As measured, GaSe (phase not stated) has an ionisation energy of 5.4 eV. When a 2D sheet of 4H-gallium selenide (number of layers: 1) is calculated with DFT-LDA, the VBM depth below vacuum is 5.9 eV. When a 2D sheet of ordered SnMg₀.₂₅Cd₀.₇₅O₂ is calculated with DFT (PBEsol) (remark: doubtful: the cell and its end members may not have kept one structure), the alloy formation energy referenced to the corresponding SnCdO₂ and SnMgO₂ sheets is 2.486 meV atom⁻¹. We ran vdW-DF-cx on GeCSi₆O₁₆ in P4̄ and found that its m_e* is 0.67 m₀. When a neutral B-on-P antisite (site 2 of 2) in B₃N₂P in Cm (relative to the pure elements, supercell of 36 atoms) is calculated with r2SCAN meta-GGA (remark: doubtful: it includes the strain energy of another functional's geometry), the E_f is 0.1 eV. We ran DFT-LDA on a neutral O-site vacancy (site 1 of 4) in ordered Cd₀.₅Zn₀.₅WO₄ in P2 (relative to the pure elements, supercell of 24 atoms) (remark: doubtful: it includes the strain energy of another functional's geometry) and found that its E_f is 4.9 eV. We ran DFT (PBEsol) on I substituting for Te in Zn2SeTe in P3m1 (1 in 9) and found that its substitution energy is 0.8 eV. We ran r2SCAN meta-GGA on Cd₃F₂Cl₄ in I4/mmm and found that its formation energy is -1.6 eV atom⁻¹. We ran MACE-MPA-0+D3(BJ) (machine-learned potential) on a neutral In-on-Ga antisite in In2GaP3 in P3m1 (24-atom cell, from the pure elements) and found that its E_f is 0.3 eV.